{"formula": "tetragonal RhFeHf2", "sg": "P4/mmm, No. 123", "xc": "PBEsol", "ΔHf [eV per atom]": -0.6}
{"formula": "tetragonal TiCu4Te4", "sg": "I-42m, No. 121", "xc": "r2SCAN+SOC", "ΔHf [eV per atom]": -0.3}
{"formula": "cubic Ga2OsTi", "sg": "F-43m, No. 216", "xc": "HSE06", "remark": "doubtful: it includes the strain energy of another functional's geometry", "ΔHf [eV per atom]": -0.3}
{"formula": "orthorhombic TaSi", "sg": "Pnma, No. 62", "xc": "TPSS", "ΔHf [eV per atom]": -0.5}
{"formula": "orthorhombic IrGe2", "sg": "Pnnm, No. 58", "xc": "r2SCAN", "ΔHf [eV per atom]": -0.2}
{"formula": "tetragonal AlCoMn2", "sg": "P4mm, No. 99", "xc": "HSE06", "remark": "doubtful: it relaxed to a cell whose proportions differ from the given one's by over 8%", "ΔHf [eV per atom]": -0.2}
{"formula": "orthorhombic TiHf3C2N2", "sg": "Pmm2, No. 25", "xc": "MACE-MPA-0 (machine-learned potential)", "ΔHf [eV per atom]": -1.4}
{"formula": "monoclinic Al2PSb", "sg": "Cm, No. 8", "xc": "r2SCAN", "ΔHf [eV per atom]": -0.5}
{"formula": "monoclinic AgBaAsSe3", "sg": "P2_1/m, No. 11", "xc": "PBEsol", "ΔHf [eV per atom]": -0.7}
{"formula": "monoclinic Sb2S2Te", "sg": "C2/m, No. 12", "xc": "HSE06+D3(BJ)", "remark": "doubtful: it includes the strain energy of another functional's geometry", "ΔHf [eV per atom]": -0.2}
{"formula": "CsCa4As3", "sg": "P4/mmm", "xc": "PET-OMAD-S (machine-learned potential)", "ΔHf [eV per atom]": -0.9}
{"formula": "Mg2CdPd3Zn2", "sg": "Immm", "xc": "vdW-DF3-opt1", "ΔHf [eV per atom]": -0.5}
{"formula": "orthorhombic AlNi2La2", "sg": "Immm, No. 71", "xc": "HSE06", "ΔHf [eV per atom]": -0.4}
{"formula": "tetragonal ZnNiIrNb", "sg": "I-4m2, No. 119", "xc": "r2SCAN", "ΔHf [eV per atom]": -0.4}
{"formula": "orthorhombic AlKS3", "sg": "Cmc2_1, No. 36", "xc": "BEEF-vdW", "ΔHf [eV per atom]": -0.8}
{"formula": "cubic AlPdRhZr", "sg": "F-43m, No. 216", "xc": "mBEEF", "ΔHf [eV per atom]": -1.0}